Simulation summary

According to r2SCAN, MgF2 [P42/mnm] (rutile-type structure, in shear on (001) along [010], other stresses relaxed) (remark: not checked against measurements; the crystal gives way abruptly) has an engineering shear strain at the peak stress of 35 %. At the RPBE level, orthorhombic Cu<sub>3</sub>Sn [Pmmn] (D0a structure, axes b < c < a, in shear on (001) along [010], other stresses relaxed) (remark: not checked against measurements) shows an engineering shear strain at the peak stress of 12.2 %. According to RPBE, tetragonal SiO<sub>2</sub> (silica) [P4<sub>1</sub>2<sub>1</sub>2] (α-cristobalite structure, in shear on (001) along [010], other stresses relaxed) (remark: not checked against measurements; the functionals may not fail in the same way; the crystal gives way abruptly) has an engineering shear strain at the peak stress of 2.7 %. According to rev-vdW-DF2, trigonal SnS<sub>2</sub> (tin disulfide) [P-3m1] (1T polytype, in shear on (0001) along [1-100], other stresses relaxed) (remark: not checked against measurements; the indices depend on the axes' setting, which may be turned 180° about c from the usual one) has an engineering shear strain at the peak stress of 8.8 %. At the PBEsol level, hexagonal Pd<sub>2</sub>Si (palladium silicide) [P-62m] (Fe2P-type structure, in shear on (01-10) along [0001], other stresses relaxed) (remark: not checked against measurements; in r2SCAN an instability sets in before the peak) shows an engineering shear strain at the peak stress of 15.8 %. According to RPBE, cubic Mo<sub>3</sub>Al [Pm-3n] (Cr3Si-type structure, in shear on (001) along [110], other stresses relaxed) (remark: not checked against measurements) has an engineering shear strain at the peak stress of 31.5 %. At the PBEsol level, cubic AuAl<sub>2</sub> (purple plague) [Fm-3m] (fluorite-type structure, in shear on (111) along [11-2], other stresses relaxed) (remark: not checked against measurements; in r2SCAN an instability sets in before the peak) shows an engineering shear strain at the peak stress of 26.9 %. At the r2SCAN level, rhombohedral GeTe (germanium telluride) [R3m] (polar rhombohedral structure, in shear on (10-11) along [-12-10], other stresses relaxed) (remark: not checked against measurements; the functionals may not fail in the same way; the crystal gives way abruptly) shows an engineering shear strain at the peak stress of 5.7 %. At the RPBE level, cubic Fe (iron) [Im-3m] (in shear on (112) along [11-1], other stresses relaxed) (remark: not checked against measurements; functionals differ widely for this metal; in PBEsol an instability sets in before the peak) shows an engineering shear strain at the peak stress of 35 %. At the r2SCAN+rVV10 level, hexagonal WS<sub>2</sub> (tungsten disulfide) [P6<sub>3</sub>/mmc] (2H polytype, in shear on (10-10) along [-12-10], other stresses relaxed) (remark: not checked against measurements; in r2SCAN+rVV10 an instability sets in before the peak) shows an engineering shear strain at the peak stress of 21 %. At the r2SCAN level, tetragonal Sn (tin) [I4<sub>1</sub>/amd] (white-tin-type structure, in shear on (010) along [100], other stresses relaxed) (remark: not checked against measurements) shows an engineering shear strain at the peak stress of 15.8 %. At the PBEsol level, cubic NiSi<sub>2</sub> (nickel disilicide) [Fm-3m] (fluorite-type structure, in shear on (001) along [100], other stresses relaxed) (remark: not checked against measurements) shows an engineering shear strain at the peak stress of 24.5 %.